Task: estimate the DFT (r2SCAN) result for TaVWMo$_3$ intermetallic (#11).
Answer: density of states at the Fermi energy 0.49 per eV per atom

Task: estimate the DFT (r2SCAN) result for Mg2Pt4AlSi3 (P-4m2).
Answer: density of states at the Fermi energy 0.44 per eV per atom